When NbSiAs in P4/nmm is calculated with r2SCAN meta-GGA, the shear modulus μ is 103 GPa, the Young's modulus (Y) is 255 GPa, the negative ratio of transverse to axial strain is 0.23, the D_calc is 6.69 g/cm^3, the K is 160 GPa and the elastic anisotropy index Aᵁ is 0.27.

When Zr2Mn3Ga in No. 166 is calculated with r2SCAN meta-GGA, the shear modulus μ is 76.1 GPa, the Young's modulus (Y) is 179 GPa, the negative ratio of transverse to axial strain is 0.18, the D_calc is 6.86 g/cm^3, the K is 91.9 GPa and the elastic anisotropy index Aᵁ is 0.05.

We ran r2SCAN meta-GGA on CaLaMg4Ir2 in Amm2 and found that its shear modulus μ is 29.1 GPa, its Young's modulus (Y) is 75.3 GPa, its negative ratio of transverse to axial strain is 0.29, its D_calc is 6.08 g/cm^3, its K is 60.7 GPa and its elastic anisotropy index Aᵁ is 0.40.

We ran r2SCAN meta-GGA on Zn6GaAl5 in No. 65 and found that its shear modulus μ is 27.4 GPa, its Young's modulus (Y) is 74.3 GPa, its negative ratio of transverse to axial strain is 0.36, its D_calc is 5.37 g/cm^3, its K is 86.8 GPa and its elastic anisotropy index Aᵁ is 2.6.

When ZrRhAl in No. 62 is calculated with r2SCAN meta-GGA, the shear modulus μ is 42.6 GPa, the Young's modulus (Y) is 117 GPa, the negative ratio of transverse to axial strain is 0.37, the D_calc is 7.13 g/cm^3, the K is 153 GPa and the elastic anisotropy index Aᵁ is 1.6.

When TlIO4 in No. 88 is calculated with r2SCAN meta-GGA, the shear modulus μ is 8.4 GPa, the Young's modulus (Y) is 22.9 GPa, the negative ratio of transverse to axial strain is 0.36, the D_calc is 5.93 g/cm^3, the K is 26.5 GPa and the elastic anisotropy index Aᵁ is 2.1.

We ran r2SCAN meta-GGA on Sc2SnS4 in Cmcm and found that its shear modulus μ is 33.2 GPa, its Young's modulus (Y) is 84.6 GPa, its negative ratio of transverse to axial strain is 0.28, its D_calc is 3.72 g/cm^3, its K is 62.5 GPa and its elastic anisotropy index Aᵁ is 0.29.

When Sr2AgAu2 in Immm is calculated with r2SCAN meta-GGA, the shear modulus μ is 20.2 GPa, the Young's modulus (Y) is 53.5 GPa, the negative ratio of transverse to axial strain is 0.33, the D_calc is 8.46 g/cm^3, the K is 50.9 GPa and the elastic anisotropy index Aᵁ is 0.35.

We ran r2SCAN meta-GGA on Hf4Ni3P8 in No. 115 and found that its shear modulus μ is 81.4 GPa, its Young's modulus (Y) is 209 GPa, its negative ratio of transverse to axial strain is 0.29, its D_calc is 8.53 g/cm^3, its K is 162 GPa and its elastic anisotropy index Aᵁ is 0.19.

We ran r2SCAN meta-GGA on LaMgPt4 in No. 216 and found that its shear modulus μ is 56.0 GPa, its Young's modulus (Y) is 151 GPa, its negative ratio of transverse to axial strain is 0.35, its D_calc is 14 g/cm^3, its K is 163 GPa and its elastic anisotropy index Aᵁ is 0.10.

We ran r²SCAN+rVV10 on KNa2Sb in No. 225 and found that its shear modulus μ is 16.3 GPa, its Young's modulus (Y) is 39.3 GPa, its negative ratio of transverse to axial strain is 0.21, its D_calc is 3.05 g/cm^3, its K is 22.3 GPa and its elastic anisotropy index Aᵁ is 0.36.

When Ti2Co3Sn in No. 164 is calculated with r2SCAN meta-GGA, the shear modulus μ is 96.2 GPa, the Young's modulus (Y) is 243 GPa, the negative ratio of transverse to axial strain is 0.26, the D_calc is 7.88 g/cm^3, the K is 168 GPa and the elastic anisotropy index Aᵁ is 0.20.

We ran r2SCAN meta-GGA on La4CuZn3 in No. 123 and found that its shear modulus μ is 24.6 GPa, its Young's modulus (Y) is 63.6 GPa, its negative ratio of transverse to axial strain is 0.29, its D_calc is 6.53 g/cm^3, its K is 50.8 GPa and its elastic anisotropy index Aᵁ is 0.47.

We ran r²SCAN+rVV10 on Ba2Bi4Sb in No. 139 and found that its shear modulus μ is 16.1 GPa, its Young's modulus (Y) is 42.7 GPa, its negative ratio of transverse to axial strain is 0.32, its D_calc is 8.04 g/cm^3, its K is 39.9 GPa and its elastic anisotropy index Aᵁ is 1.2.

We ran r2SCAN meta-GGA on ordered Ba0.5Sr0.5B6 in No. 225 and found that its shear modulus μ is 130 GPa, its Young's modulus (Y) is 304 GPa, its negative ratio of transverse to axial strain is 0.17, its D_calc is 3.89 g/cm^3, its K is 151 GPa and its elastic anisotropy index Aᵁ is 0.62.

When HfMn2Ga4 in No. 139 is calculated with r2SCAN meta-GGA, the shear modulus μ is 65.3 GPa, the Young's modulus (Y) is 161 GPa, the negative ratio of transverse to axial strain is 0.23, the D_calc is 8.79 g/cm^3, the K is 98.4 GPa and the elastic anisotropy index Aᵁ is 0.53.